Computed values

crystal & symmetry & system & theory & remark & result \\
\hline
low-density amorphous structure of InGaZnO4 at 5.24 grams per cubic centimetre & - & O atom (bonded to 2 Ga and 1 Zn; 2.84 Å from the defect) at interstitial H (charge -1; as H on metal; nearest metals Zn at 1.6 Å, In at 2.0 Å, Ga at 2.9 Å, Ga at 3.1 Å and In at 3.3 Å) & HSE06 on r2SCAN geometries & such values missed their lab check; a learned potential made the glass; usually not the lowest form at this charge & ¹⁷O C_Q 4.76 MHz \\
clean Ru(0001) surface & - & reaction CoCp(CO)2 → Co(C5H5)(CO)* + CO* (CoCp(CO)2 = dicarbonyl(cyclopentadienyl)cobalt) at a full inhibitor layer of acetylacetone (enol) (bound by Hacac → C5H7O2* + ½ H2; 2.5 per nm²), less one molecule per cell,, 1.57 nm² surface unit cell, gas-phase pressure of 10 Pa & transition-state theory on optB88-vdW//r2SCAN+rVV10 & not checked against measurements; from a constrained structure, not a true saddle; its electronic state is in doubt; with estimated vibrations & common logarithm of the net per-site reaction rate in s⁻¹ at 150 °C, competition from other reactions ignored 4.3; common logarithm of the net per-site reaction rate in s⁻¹ at 250 °C, competition from other reactions ignored 4.2; common logarithm of the net per-site reaction rate in s⁻¹ at 350 °C, competition from other reactions ignored 4.1 \\
O vacancy in the near-interface region of amorphous HfO2 on a single WSe2 layer & - & 3.2 Å into the amorphous HfO2 from interface 1, total charge +1, reaction: H in the O vacancy → the vacancy + H on a nearby anion & HISS + transition-state theory with a kT/h prefactor & one path at one site in one model; not checked against measurements & decadic logarithm of the forward rate constant in 1/s, corrected for zero-point energy, at 125 °C -15.5; decadic logarithm of the forward rate constant in 1/s, corrected for zero-point energy, at 400 °C -3.7; log10 of the reverse-reaction rate per second with zero-point vibrational energy correction, 125 °C 10.9; log10 of the reverse-reaction rate per second with zero-point vibrational energy correction, 400 °C 11.9 \\
clean Co(0001) surface & - & I atom (bonded to 3 Co of the surface) of reacted EtI (split into C2H5 (on Co) and I (on Co)), 1.19 nm⁻² coverage & r2SCAN ΔSCF on r2SCAN+rVV10 geometries & not checked against measurements; other products may be lower & core-level I 3d5/2 binding-energy shift (relative to I bonded to C in gaseous EtI, after adding the adsorbate-free surface's work function) -1.66 eV; initial-state part of the I 3d5/2 shift (relative to I bonded to C in gaseous EtI, after adding the adsorbate-free surface's work function) 1.48 eV; final-state (screening) part of the I 3d5/2 shift (relative to I bonded to C in gaseous EtI, after adding the adsorbate-free surface's work function) -3.14 eV \\
oxygen vacancy in amorphous In–Ga–Zn–O (In:Ga:Zn = 5:1:3) & - & 4 In in the first coordination shell of the O site, averaged over 3 sites & HSE06 hybrid DFT & a learned potential made the glass; probably too shallow; leaves out levels buried in the valence band; some of its traps are shallow in r2SCAN, and may ionise in a larger cell & filled Kohn-Sham defect level relative to the conduction band minimum, charge 0 -0.87 eV \\
amorphous Al2O3 film between (110)-oriented tungsten electrodes & - & Al atom (bonded to 4 O at 1.76 to 1.79 Å; 5.3 Å into the amorphous Al2O3 from the electrode's outer plane) in a stack & PBEsol ΔSCF on r2SCAN geometries & atoms' shifts narrowly missed their lab check; one small model of the interface; the stack has a lower, rebuilt form; the shift's zero is unsure by a few tenths of an eV; the frozen core made Al's shifts 12% off in test molecules & ΔEB(Al 2p) relative to the a-Al2O3 average taken 3–5.5 Å from the metal electrode -0.03 eV; initial-state Al 2p CLS relative to the average line 3 to 5.5 Å into the amorphous Al2O3 from the metal -0.30 eV; ΔBE(Al 2p) from final-state screening (vs. a-Al2O3 average at 3–5.5 Å from the metal) 0.27 eV \\
Pt(111) + 1.2 O/nm² (adsorbed on the bare surface) & - & reaction H2O(g) → O(surface) + H2(g), A = 0.80 nm² per surface cell & RPBE//r2SCAN+rVV10 & r2SCAN+rVV10 missed its lab check; r2SCAN+rVV10's magnetism here may be an artefact & average ΔE of reaction over the coverage range from zero to the present coverage 1.55 eV \\
fcc Rh Σ99 STGB (tilt axis [1-10], boundary plane (557)) & - & - & r2SCAN meta-GGA & not checked against measurements & work of separation (W_sep) 3.72 J m⁻² \\
initially bare (110)-oriented rutile TiO2 after a surface uptake of 0.9 × 10¹⁴ HCl/cm² & - & A = 1.15 nm² per surface cell & r2SCAN+rVV10 & sensitive to the slab's thickness & Q_Bader (mean) of added Cl bound to 1 Ti -0.57 e; r(Cl-Ti), average bond length for added Cl atoms bonded to 1 Ti 2.271 Å \\
gas-phase formation of In(NH2NH)Cl2 and HCl from InCl3 and N2H4 by protonolysis & - & - & ωB97M-V//ωB97X-D3(BJ) & - & enthalpy of reaction at 298 K 90.7 kJ/mol; reaction free energy ΔG at 100 °C and 1 bar 91.0 kJ/mol; reaction free energy ΔG at 200 °C and 1 bar 91.1 kJ/mol; reaction free energy ΔG at 300 °C and 1 bar 91.1 kJ/mol; reaction free energy ΔG at 400 °C and 1 bar 91.0 kJ/mol \\
CH4* → CH3* + H* on Ir(111) already carrying 5.8 × 10¹⁴ CH3C/cm² & - & lateral cell area: 1.03 nm² & harmonic transition-state theory on RPBE//rev-vdW-DF2 & - & 300 °C reverse rate constant per site at unit coverages, log10(k/s⁻¹) 7.6; log10 γ (reaction probability per gas-phase collision with the surface, no blocking by the layer, 300 °C) -14.1 \\
AlN(0001), with NH2 on three in four of the top Al atoms and NH3 on the rest & - & C atom (bonded to 3 H and Al; one of 2 alike) of intact adsorbed AlMe2(OiPr), coverage 1.00 per nm² & PBEsol ΔSCF on r2SCAN+rVV10 geometries & not checked against measurements; the slab has an unscreened polarization field & C 1s photoelectron binding-energy shift ΔEb, taking C bonded to 3 H and Al in gaseous Me2Al(O-i-Pr) as zero -2.40 eV \\
polar orthorhombic Hf0.5Zr0.5O2 (S.G. 29, Pca21), 4.69% O site vacancies, uncompensated & - & mechanically free, single Hf16Zr16O61 SQS, monodomain, long axis as 1, polarization as 3, sign of P taken from the fluorite reference & r2SCAN meta-GGA & not checked against measurements & elastic stiffness coefficient c11 (Voigt notation) 366 GPa; elastic stiffness coefficient c22 (Voigt notation) 378 GPa; elastic stiffness coefficient c33 (Voigt notation) 343 GPa; elastic stiffness coefficient c23 (Voigt notation) 120 GPa; elastic stiffness coefficient c13 (Voigt notation) 107 GPa; elastic stiffness coefficient c12 (Voigt notation) 146 GPa \\
amorphous SiO2 dried to 1.4 free OH per nm², with strained Si atoms exposed & - & reaction [C4H9S]* + HfCl4 → Cl* + [C4H9S]HfCl3 at a full inhibitor layer of butanethiol (bound by BuSH → C4H9S* + H*; 0.7 per nm²), slab cell with a surface area of 1.45 nm² & r2SCAN+rVV10 & one patch of a glass that a learned potential made; the slab has a lower form & transition-state Hf–S distance (reacting atoms) 2.47 Å; transition-state Cl–Si distance (reacting atoms) 2.20 Å; transition-state Hf–Cl distance (reacting atoms) 2.67 Å; transition-state S–Si distance (reacting atoms) 2.87 Å \\
decomposition of adsorbed CH2C to adsorbed CH2 and adsorbed atomic carbon on Si-terminated TaSi2(10-12) & - & - & RPBE//rev-vdW-DF2 & not checked against measurements; the surface itself rearranges & reaction energy at infinite separation of the adsorbed species 0.72 eV \\
initially bare Ni(100), after adsorbing 4.2 N per nm² & - & 0.96 nm² cell & r2SCAN+rVV10 & its electronic state is in doubt & initial mean Bader charge of surface Ni later bonded to 1 added N -0.01 e; mean net atomic charge (Bader) after modification, surface Ni with 1 added N neighbours 0.21 e; avg. Ni-Ni back bond length, surface before modification, intact bonds, surface Ni with 1 added N 2.428 Å; average backbond length to Ni after the modification for surface Ni bound to 1 of the added N (intact backbonds only) 2.461 Å \\
clean W(110) surface & - & reaction C6H13S* + H2O → HexSH + OH* at a full inhibitor layer of hexanethiol (bound by HexSH → C6H13S* + ½ H2; 6.1 per nm²), 1.48 nm² surface unit cell, gas-phase pressure of 10 Pa & transition-state theory on rev-vdW-DF2//r2SCAN+rVV10 & r2SCAN+rVV10 missed its lab check on layers' densities and losses; a higher saddle may lie on the way; an unconfirmed saddle; the reference surface relaxed to a lower form; the saddle may be that of another motion; with estimated vibrations & log10 of the reverse rate constant in s⁻¹ at 250 °C 12.2; log10 γ (γ = reaction probability per collision) at 250 °C -16.7 \\
diamond cubic Si & - & interstitial Rh atom (Rh_i), charge 0, spin 1/2, about C2v symmetry, nucleus: Si with 4 Si at 2.32 to 2.40 Å and 1 Rh at 2.41 Å, 2.41 Å from the atom with the most spin, mean of 2 alike & HSE06 hybrid DFT & sensitive to the k-mesh; the isotropic part lacks core polarization & ²⁹Si principal hyperfine coupling constant (smallest in magnitude) 0.07 MHz; ²⁹Si principal hyperfine coupling constant (intermediate in magnitude) 1.02 MHz; ²⁹Si principal hyperfine coupling constant of largest magnitude -26.5 MHz \\
amorphous SiC:H with a hydrogen content of 42 at.% (simulation cell Si40C44H60) & - & reaction Si-CH3 + HF → Si-F + CH4 of one molecule with one Si-CH3 bond, at one 1.89 Å bond picked for a low product, with the attacked Si bonded to 4 C, and the leaving C to 3 H and 1 Si at angles of 104°, 109° and 122° to the bond & r2SCAN+rVV10 & this method missed its lab check on reaction energies; the glass is a bond-switching model & change in Gibbs free energy for reaction plus byproduct release to the gas at 1 bar per gaseous species and 25 °C -1.84 eV; change in Gibbs free energy for reaction plus byproduct release to the gas at 1 bar per gaseous species and 400 °C -1.82 eV; change in Gibbs free energy for reaction plus byproduct release to the gas at 1 bar per gaseous species and 900 °C -1.76 eV \\
bare monoclinic HfO2(-111) & - & surface Hf atom (bonded to 6 O, and to Cl of the adsorbate; 1.4 Å below the adsorbate-free surface's top heavy atom) beside intact adsorbed SiMe3Cl, coverage 0.76 per nm² & r2SCAN+rVV10 & at best metastable, as a reacted form is lower & d_min(Hf–O) 2.05 Å; longest Hf–O bond 2.15 Å; Hf–Cl bond length to the adsorbate 2.95 Å \\
NiSi & Pnma & N migration by the interstitial mechanism, in the fastest direction, along [100], under 1 bar each of NH3 and H2, as if the solution stayed dilute and no compound formed & r2SCAN + harmonic transition-state theory & not checked against measurements; one hop wasn't confirmed by a DFT saddle, so a barrier may be higher; reaching this path from the most stable site may cost more & log₁₀[Φ/(atoms m⁻¹ s⁻¹)] at 100 °C -22.9; log₁₀[Φ/(atoms m⁻¹ s⁻¹)] at 400 °C -2.5; log₁₀[Φ/(atoms m⁻¹ s⁻¹)] at 800 °C 7.2 \\
5-layer stack of BN in Ab Bc Cb Bc Cb stacking & - & bottom-up stacking notation, uppercase anions & r2SCAN+rVV10 & not checked against measurements & atom-averaged electrostatic potential of layer 2 minus that of layer 1 (counting from the bottom) 142.5 mV; 2D electron density gained by layer 2 from layer 1 beneath it -3.29 ×10¹² cm⁻²; atom-averaged electrostatic potential of layer 3 minus that of layer 2 (counting from the bottom) 5.7 mV; 2D electron density gained by layer 3 from layer 2 beneath it -0.02 ×10¹² cm⁻²; atom-averaged electrostatic potential of layer 4 minus that of layer 3 (counting from the bottom) -1.9 mV; 2D electron density gained by layer 4 from layer 3 beneath it 0.00 ×10¹² cm⁻² \\
Langmuir–Hinshelwood reaction PtCl2(CO)2* + SiH3* → PtCl(CO)2* + SiH3Cl* on the Si termination of PtSi(011) (axis convention b < a < c) & - & - & rev-vdW-DF2 & the barrier may be far too high, as the path may not begin at the reactant's lowest pose; further bonds break past the saddle & stretched Pt-Cl bond length in the TS geometry (bond breaking) 2.95 Å; forming Cl-Si bond distance at the TS 2.16 Å; ν‡ (magnitude of the imaginary frequency, fixed slab) 18 cm^-1; Bader charge on the adsorbate in the transition state (net) -0.88 e; E_ZPE(TS) − E_ZPE(IS) 0.04 eV \\
elementary step CH2C(O)CC(CH)O* + * → CH2C(O)CC(C)O* + H* on Mo(110) & - & - & RPBE//rev-vdW-DF2 & - & activation energy (Ea) relative to the adsorbed reactant state 0.81 eV \\
pyridine adsorbed on Ge(100)-(2×1), with one OH and one H on each dimer, and every OH on the same side of the row & - & adsorbed as the whole molecule, 0.78 per square nanometre & r2SCAN+rVV10 & - & deformation energy of the surface 0.11 eV; E_def(adsorbate) 0.01 eV; interaction energy between the distorted adsorbate and distorted surface -0.81 eV; nonlocal dispersion contribution to the adsorption energy -0.23 eV \\
free pair of neutral rhodium and platinum atoms & - & energies in the center-of-mass system, classical scattering by the repulsive branch of the lowest state identified & scalar-relativistic r2SCAN & not checked against measurements & elastic momentum-transfer cross section Qm at 100 eV 5.07 Å²; elastic momentum-transfer cross section Qm at 300 eV 3.40 Å²; elastic momentum-transfer cross section Qm at 1000 eV 2.03 Å²; elastic momentum-transfer cross section Qm at 3000 eV 1.15 Å² \\
gas-phase formation of Al(CH3)2I and CH4 from Al(CH3)3 and HI by protonolysis & - & - & PBE0-D3(BJ)//ωB97X-D3(BJ) & the same calculation in ωB97M-V missed its lab check on activation energies & enthalpy of the singlet transition state relative to the separated reactants at 298 K -13.4 kJ/mol \\
atomic N adsorbed on Si0.5Ge0.5(100), with OH on each dimer's Si and H on its Ge, on alternate sides of the row & - & coverage 0.82 per nm² & r2SCAN+rVV10 & the gap nearly closes, so it's sensitive to the cell and method; one random arrangement of the alloy; a bond of the surface opens & deformation energy of the surface 1.25 eV; interaction energy between the distorted adsorbate and distorted surface -5.85 eV; nonlocal dispersion contribution to the adsorption energy -0.07 eV; ΔZPE_ads 0.10 eV; highest adsorbate harmonic frequency 1087 cm^-1 \\
gas-phase dissociative ionization e⁻ + Mo(CO)2(PMe3) → Mo(CO)2 + PMe3⁺ + 2 e⁻ & - & - & PBE0-D3(BJ)//ωB97X-D3(BJ) & not checked against measurements; a ground state's spin is unsure & thermochemical threshold at 0 K 10.09 eV \\
gas-phase dissociative ionization e⁻ + PH2(NHtBu) → PH2⁺ + NHtBu + 2 e⁻ & - & - & ωB97M-V//ωB97X-D3(BJ) & not checked against measurements & thermochemical threshold at 0 K 12.78 eV \\
GeH4 adsorbed on hydroxylated hexagonal La2O3(0001) with 10.0 OH per nm² & - & adsorbed as the whole molecule, 0.83 per square nanometre & r2SCAN+rVV10 & one of several forms of this termination; the surface is metastable, as it has a lower form & adsorbate charge state from Bader charge analysis (net charge, electron gain negative) -0.01 e; shift in the local vacuum level above the surface upon adsorption 0.15 eV \\
beta-N4Si3 & - & Al-on-Si substitution (AlSi), -1 charge state, 1 × 10²⁰ defects per cm³, excluding scattering by free carriers, isotropic average & HSE06 (partly with r2SCAN force constants) + T-matrix and Boltzmann transport & the same calculation in r2SCAN missed its lab check on dopants that give free carriers; the defect's scattering is probably a little low; this method makes the pure crystal's conductivity far too high & defect contribution to the thermal resistivity at room temperature 1.3 m K/kW \\